rhombohedral ordered MgHf₀.₅Ti₀.₅O₃ (space group No. 146), +0.75% [0001] uniaxial strain; SevenNet-0 (machine-learned potential); strain energy: 0.385 meV/atom; uniaxial stress (tension positive): 1.492 GPa
GaAl2P2As (space group P3m1), +2.25% biaxial strain in the (0001) plane, other dimensions held; CHGNet 0.3.0 (machine-learned potential); strain energy: 9.525 meV/atom; average in-plane normal stress (+ tensile, − compressive): 3.068 GPa